crystal & symmetry & system & theory & average nearest-neighbor outward relaxation at the defect site [angstrom] & maximum host-atom displacement [angstrom] \\
\hline
L21 NbRu2Al & - & neutral Nb_Al center, 32 atoms/cell & PBE & 0.006 & 0.038 \\
orthorhombic ordered W0.25Mo0.75S2 & Pmm2 & neutral V_Mo center (site 2 of 3), 24 atoms/cell & PBE+D3(BJ) & -0.016 & 0.029 \\
rhombohedral Mg2Zn5O7 (magnesium zinc oxide) & R3m & neutral V_Zn center (site 3 of 5), 42 atoms/cell & PBE & 0.238 & 0.256 \\
BiSbSe3 & R3m & neutral Bi-on-Sb antisite, under -0.5% of biaxial strain in the (0001) plane, 35-atom cell & PBE+D3(BJ) & 0.053 & 0.091 \\